First-principles data

Ga2Al2NSb3 [C2, monoclinic] by r2SCAN → G_H 41.35 GPa, polycrystalline Young's modulus (Hill) 104.3 GPa, Hill-averaged Poisson ratio 0.261, longitudinal wave speed c_L in a polycrystal 4.983 km s⁻¹, transverse wave speed c_T in a polycrystalline solid 2.835 km s⁻¹
TiRuFeGe [F-43m, cubic] by SCAN+rVV10 (remark: doubtful) → effective mass of electrons 1.40 m₀
RbTaCl6 [C2/m, monoclinic] by PBEsol (remark: doubtful: it relaxed to a cell whose proportions differ from the given one's by over 8%) → ΔH_f -1.61 eV/atom [measured: RbTaCl6 (phase not stated): formation enthalpy = -1.767 eV/atom (single crystal, 298 K)]
SrPdP [P6_3/mmc, hexagonal] by TM → mean atomic volume 21.6 Å³ per atom
SrNi3O4 [Cmmm] by MACE-MPA-0 (machine-learned potential) → G_H 36.15 GPa, polycrystalline Young's modulus (Hill) 91.04 GPa, Hill-averaged Poisson ratio 0.259, longitudinal wave speed c_L in a polycrystal 4.878 km s⁻¹, transverse wave speed c_T in a polycrystalline solid 2.781 km s⁻¹, Debye temperature Θ_D from the average sound velocity 376.9 K
Hf3IrAu2Al3 [P-62m] by MS0 → calculated electronic band gap 0.00 eV
C12H10Cl2HgN2O4 [P-1, triclinic], P = 1 GPa by HSE06+D3(BJ) → calculated direct gap E_g,dir 3.234 eV
IrCo2Cu2Al [Imm2, orthorhombic] by PBEsol → lattice parameter a 4.135 Å, lattice parameter b 4.924 Å, c 7.174 Å, mass density 10.55 g/cm³, mean NN distance 2.403 Å, d_min(Al–first shell) 2.411 Å